Calculated properties

| compound | case | method | remark | Cu 2p3/2 core-level binding energy relative to E_F (calibrated against one experimental peak) [eV] | Cu 2p3/2 core-level shift with respect to the substrate line [eV] |
|---|---|---|---|---|---|
| pristine Cu(110) | surface Cu atom (bonded to 7 Cu, and to C of the adsorbate; 0.1 Å above the adsorbate-free surface's top heavy atom; Cu-Cu 2.46 to 2.54 Å, Cu-adsorbate C 2.08 Å) beside the adsorbed product of the step CoCp(CO)2 → Co(C5H5)(CO)* + CO*, coverage = 0.93/nm2 | PBEsol ΔSCF on r2SCAN+rVV10 geometries | its lab check passed, but had no case like this; the product may have lower forms | 932.79 | -0.02 |